Computed values

compound & space group & functional & net spin moment [μB per atom] \\
\hline
Ca$_2$BiVO$_6$ & #36 & DFT-r2SCAN & 0.00 \\